First-principles data

We ran r²SCAN on Sc2TiZnO [P4/mmm] and found that its L* value is 78, its a* (CIELAB colour) is 2, its CIELAB b* is 4 and its metric chroma C*_ab is 4.